Computed values

## titanium phosphide Ti3P (I-4)
r2SCAN results
formation energy per atom: -0.92 eV per atom

## NaAlSiSe4 (I-4)
HSE06 results
remark: doubtful
harmonic mean of the directional hole effective masses: 0.793 mₑ